DFT results

According to PBEsol, monoclinic Cu₅Sb [C2/m] has a mean distance from the Sb site to its 12 nearest neighbours of 2.671 Å.